Simulation summary

SnPbI₆ (R3); vdW-DF-cx; theoretical band gap 0.56 eV
CdPbSeTe (R3m), +0.8% uniaxial strain along [0001]; PBEsol (remark: without LO-TO splitting); top zone-centre optical mode 131 1/cm
Ti₂ZrBa₃O₉ (P4mm), at 15 GPa; WC; conduction-band effective mass 0.58 m₀
ZnPbSTe (Pmmn); PW91 (remark: doubtful: it includes the strain energy of another functional's geometry); enthalpy of formation -0.35 eV/atom
Bi₃SbTe₆, free-standing 2D crystal, +0.8% biaxial strain in its plane; PBEsol; conduction-band effective mass 0.09 m₀
ScYO3 (P63/mmc), at 9 GPa; PBE; length of lattice vector a 3.550 Å; unit-cell edge length c 12.35 Å; mass per unit volume 4.482 g cm⁻³; average nearest-neighbor distance ⟨dNN⟩ 2.150 Å; smallest first-neighbour distance of oxygen 2.049 Å; longest O–neighbour distance in the first coordination sphere 2.228 Å; vs experiment: ScYO3 (perovskite, Pnma) at ambient pressure: density 4.931 g/cm³ (from unit-cell volume)
tetragonal strontium titanate (I4/mcm); PBEsol; one-third of the trace of the high-frequency dielectric tensor 6.374; mean long-wavelength refractive index 2.525; vs experiment: SrTiO3 (cubic, Pm-3m): refractive index 2.41 (mean index); SrTiO3 (perovskite, Pm-3m): electronic permittivity 5.2
CdSn2ZnO4 (Pmm2); PBE0; theoretical band gap 2.51 eV
lithium bismuthate (R3̄c); MACE-MPA-0 (machine-learned potential); second-order elastic constant C44 55.81 GPa
WPb₂ZnO₅ (P3m1); PBE; electronic DOS in a window of about ±0.2 eV centered on the Fermi energy 0.464 states/eV per atom
SnGeSiN₄ (Cm); r2SCAN; cell volume per atom 10.4 Å³ per atom
Ga₂In₂SSe₃, free-standing 2D crystal, +1.5% biaxial strain in its plane; RPBE (remark: doubtful); conduction band minimum below the vacuum level 3.93 eV
GeSi2N4 (Pm), -3% uniaxial strain along [001]; PBE; longest Si–neighbour distance in the first coordination sphere 1.790 Å; mean transverse strain ε_trans 0.885 %
MoZrTi₂Si₄ (Pmm2); PET-OMat-S (machine-learned potential); cell volume per atom 15.7 Å³ per atom
TiHfSrBaO₆ (Pmmm); PBE0+D3(BJ); theoretical band gap 4.70 eV
Ge₅SiN₈ (F4̄3m), -3% biaxial strain in the (001) plane; HSE06@PBE; theoretical Eg (direct) 2.947 eV